{"compound": "PbSi5Ge6", "space_group": "Cm", "method": "GGA-PBE", "density of states within about 0.4 eV of the Fermi level [states/eV per atom]": 0.072}
{"compound": "B2 MnPt", "space_group": "Pm-3m, cubic", "method": "DFT-LDA", "density of states within about 0.4 eV of the Fermi level [states/eV per atom]": 0.628, "largest spin moment on one atom [μB]": 3.387, "experiment": "MnPt (ordered): ordered moment = 4.3 μB (for Mn, neutron diffraction)"}
{"compound": "trigonal Co6Ir", "space_group": "P-3m1, trigonal", "method": "DFT-LDA", "density of states within about 0.4 eV of the Fermi level [states/eV per atom]": 1.206, "spin polarisation near the Fermi level [%]": -15.03, "largest spin moment on one atom [μB]": 1.546}
{"compound": "orthorhombic Ru5Ni3Ge4", "space_group": "Pmm2, orthorhombic", "method": "GGA-PBEsol", "density of states within about 0.4 eV of the Fermi level [states/eV per atom]": 0.910}
{"compound": "monoclinic Hf2PtNiSi2", "space_group": "P21/m, monoclinic", "system": "on the lattice of Ti2PtNiSi2", "method": "GGA-PBE", "density of states within about 0.4 eV of the Fermi level [states/eV per atom]": 0.310}
{"compound": "WTiSe4", "space_group": "P-3m1", "method": "PBE+D3(BJ)", "density of states within about 0.4 eV of the Fermi level [states/eV per atom]": 0.278}
{"compound": "monoclinic Fe9CoPtPd", "space_group": "Pm, monoclinic", "method": "MS2", "density of states within about 0.4 eV of the Fermi level [states/eV per atom]": 0.624, "spin polarisation near the Fermi level [%]": -45.98, "largest spin moment on one atom [μB]": 2.886}
{"compound": "TiNb3Al2C2", "space_group": "P-3m1", "system": "-2% biaxial strain in the (0001) plane", "method": "optB88-vdW", "density of states within about 0.4 eV of the Fermi level [states/eV per atom]": 0.352}
{"compound": "monoclinic TaNbC2", "space_group": "Cm, monoclinic", "system": "-1% uniaxial strain along [001]", "method": "GGA-PBE", "density of states within about 0.4 eV of the Fermi level [states/eV per atom]": 0.327}
{"compound": "monoclinic CoNi3Si8", "space_group": "C2/m, monoclinic", "system": "+1% uniaxial strain along [010]", "method": "GGA-PBE", "density of states within about 0.4 eV of the Fermi level [states/eV per atom]": 0.195}
{"compound": "klockmannite CuSe", "space_group": "P63/mmc, hexagonal", "system": "+2.4% uniaxial strain along [0001]", "method": "optB88-vdW", "density of states within about 0.4 eV of the Fermi level [states/eV per atom]": 0.324}
{"compound": "orthorhombic Ca4FeTaO8", "space_group": "Cmmm, orthorhombic", "system": "on the lattice of Sr4FeTaO8", "method": "GGA-PBEsol", "remark": "doubtful", "density of states within about 0.4 eV of the Fermi level [states/eV per atom]": 0.384, "spin polarisation near the Fermi level [%]": -34.21}
{"compound": "tetragonal Zr2CN", "space_group": "P4mm, tetragonal", "method": "GGA-PBE", "density of states within about 0.4 eV of the Fermi level [states/eV per atom]": 0.260}
{"compound": "Ti3W2Al11", "space_group": "P4mm", "method": "r²SCAN", "remark": "doubtful: the average over energy may be far from the value at the Fermi level itself, and can even change the other way", "density of states within about 0.4 eV of the Fermi level [states/eV per atom]": 0.362}
{"compound": "orthorhombic NiSi", "space_group": "Cmmm, orthorhombic", "method": "GGA-PBEsol", "density of states within about 0.4 eV of the Fermi level [states/eV per atom]": 0.339}
{"compound": "AlB2-type WB2", "space_group": "P6/mmm, hexagonal", "method": "GGA-PBEsol", "density of states within about 0.4 eV of the Fermi level [states/eV per atom]": 0.437}